First-principles data

crystal  symmetry  case  method  remark  result
Nb$_6$NiAu  Pm$\bar{3}$, #200  Co on the Ni site (Co$_\text{Ni}$), sublattice concentration 1/4  PBEsol  -  substitution energy E$_{sub}$ 0.03 eV
Ta$_2$VN$_3$  R32, #155  -  HSE06  -  Voigt–Reuss–Hill shear modulus 268.0 GPa; Young's modulus (Voigt–Reuss–Hill average) 647.3 GPa; maximum zone-centre vibrational frequency of the computational cell 655.0 1/cm; alloy formation enthalpy from the P$\bar{6}$m2 parent compounds TaN and VN 14.56 meV atom⁻¹; Poisson's ratio from the Hill-averaged bulk and shear moduli 0.207; speed of sound (longitudinal, polycrystalline) 7.583 km s⁻¹
Ca4FeO5  I4/m  (110) surface, 10.4 Å film  r²SCAN+rVV10  -  net magnetic moment μ 0.41 μB per atom
two-layer pseudowollastonite (CaSiO$_3$)  -  Ba on the Ca site (Ba$_\text{Ca}$) (site 2 of 2), sublattice concentration 1/6  r2SCAN  -  substitution energy E$_{sub}$ 0.60 eV
KInO$_2$  P6$_3$/mmc, #194  -  r²SCAN+D4  -  average electron effective mass 0.33 m₀
H2MnPO5  C2/c  S substituting for O (next to 1 P), 1 in 20  OFR2  not the ground state  M$_{tot}$ per cell 16 Bohr magnetons; largest atomic spin magnetic moment 3.697 Bohr magnetons
Mg$_3$Si$_2$  P4/mbm, #127  neutral Kr in an interstitial position (Kr$_\text{i}$), 40-atom simulation cell  LDA  -  N(E) within ~0.4 eV of E$_F$ 0.297 states/eV per atom
TiSn$_2$PtSe$_8$  P3m1, #156  In on the Sn site (In$_\text{Sn}$) (site 1 of 2), sublattice concentration 1/6  r²SCAN+rVV10  doubtful  M$_{tot}$ per cell 0.085 Bohr magnetons; largest atomic spin magnetic moment 0.032 Bohr magnetons
CaAuCuGe$_2$  I$\bar{4}$m2, #119  (100) face, 4.2 Å thick film  LDA  doubtful  N(E) within ~0.2 eV of E$_F$ 0.431 states/eV per atom
GaMgBi2  P4/mmm  -  BEEF-vdW  doubtful: the cell and its end members may not have kept one structure  alloy formation enthalpy from the Pm$\bar{3}$m parent compounds GaBi$_3$ and GaMg$_3$ -31.36 meV atom⁻¹
W$_4$Ni$_9$  R$\bar{3}$m, #166  (10$\bar{1}$1) face, 11.8 Å thick film  r2SCAN  -  work function 4.71 eV
Ba$_8$Sb$_3$AsH$_4$  I4mm, #107  -  mBEEF  -  average electron effective mass 0.29 m₀
Ti$_4$Mo  I4/m, #87  (110) face, 10.1 Å thick film  r2SCAN  -  N(E) within ~0.2 eV of E$_F$ 1.371 states/eV per atom
PtNi$_7$Ge$_8$  Cm, #8  -  HISS  -  N(E) within ~0.4 eV of E$_F$ 0.207 states/eV per atom
CoPdO$_3$  R$\bar{3}$, #148  neutral Pd monovacancy (V$_\text{Pd}$), 40-atom simulation cell  PBEsol  -  N(E) within ~0.4 eV of E$_F$ 0.616 states/eV per atom
ZrTi$_3$Se$_8$  -  neutral Ti monovacancy (V$_\text{Ti}$) in a sheet, 36-atom simulation cell  LDA  -  work function 5.99 eV